r2SCAN+rVV10 run on BaCaMgTe3 (Cmcm) finished: electron effective mass along a = 0.28 mₑ, electron mass parallel to the b-axis = 0.56 mₑ, electron effective mass along the c axis = 0.67 mₑ
r2SCAN+rVV10 run on C12H4N2S2 (P-1) finished: electron effective mass at 13° from [1−10] = 0.96 mₑ, electron effective mass at 25° from [110] = 2.1 mₑ
r²SCAN run on YScTeO6 (P-31c) finished: in-plane electron effective mass m*ab = 1.6 mₑ, electron effective mass along the c axis = 1.3 mₑ
r2SCAN+rVV10 run on Sr2SiTe2Se2 (P21/m) finished: electron effective mass along the c axis = 0.19 mₑ, electron mass parallel to the b-axis = 1.1 mₑ, me* (⊥ bc) = 1.6 mₑ
r2SCAN+rVV10 run on Ba4SnSb4 (P42/nmc) finished: in-plane electron effective mass m*ab = 0.46 mₑ, electron effective mass along the c axis = 1.8 mₑ
r²SCAN run on KLuMo2O8 (P-3m1) finished: in-plane electron effective mass m*ab = 1.3 mₑ, electron effective mass along the c axis = 9.8 mₑ
r²SCAN run on Ba4PtO6 (R-3c) finished: in-plane electron effective mass m*ab = 3.7 mₑ, electron effective mass along the c axis = 1.2 mₑ
r2SCAN+rVV10 run on Tl2BaPaCl8 (Pmmm) finished: electron mass parallel to the b-axis = 41 mₑ